DFT results

r²SCAN run on YNi4In in F-43m finished: shear modulus = 58.3 GPa, Young's modulus = 154 GPa, Poisson ratio = 0.33, density = 8.53 g/cm³, hydrostatic bulk modulus = 148 GPa, universal anisotropy index = 0.18
r²SCAN run on BaGa2As2O7 in R32 finished: shear modulus = 20.1 GPa, Young's modulus = 54.6 GPa, Poisson ratio = 0.36, density = 4.31 g/cm³, hydrostatic bulk modulus = 63.6 GPa, universal anisotropy index = 2.0
r²SCAN run on La4Ir3Pd in Pmm2 finished: shear modulus = 22.0 GPa, Young's modulus = 61.1 GPa, Poisson ratio = 0.39, density = 10.6 g/cm³, hydrostatic bulk modulus = 89.9 GPa, universal anisotropy index = 0.86
r²SCAN run on AuCrS4 in P2/m finished: shear modulus = 38.6 GPa, Young's modulus = 93.1 GPa, Poisson ratio = 0.21, density = 5.35 g/cm³, hydrostatic bulk modulus = 49.2 GPa, universal anisotropy index = 0.80